- Ta₂TiZrSi₂ (space group Amm2), pressurized to 12 GPa: PW91 DOS near E_F (about ±0.2 eV) 0.795 states/eV per atom
- BiAuAsBr (space group R3m): DFT-LDA DOS near E_F (about ±0.2 eV) 0.131 states/eV per atom
- Al₂ScAs₃ (space group P-6m2), lattice fixed to that of ScAl₂P₃: GGA-PBEsol DOS near E_F (about ±0.2 eV) 0.231 states/eV per atom
- half-Heusler SnCuMg: GGA-PBE DOS near E_F (about ±0.2 eV) 0.340 states/eV per atom, mean Fermi speed 9.965 10⁵ m/s
- Ag₆O₂ClBr (space group P4/mmm): revPBE (remark: doubtful) DOS near E_F (about ±0.2 eV) 0.140 states/eV per atom
- Al₂PtCo (space group Pmc2₁): r2SCAN meta-GGA DOS near E_F (about ±0.2 eV) 0.543 states/eV per atom
- GeSi6C (space group Pm): GFN1-xTB (tight binding) DOS near E_F (about ±0.2 eV) 0.146 states/eV per atom
- AgAu₃Pd (space group P3m1), lattice fixed to that of PdAu₃In: optB88-vdW DOS near E_F (about ±0.2 eV) 0.331 states/eV per atom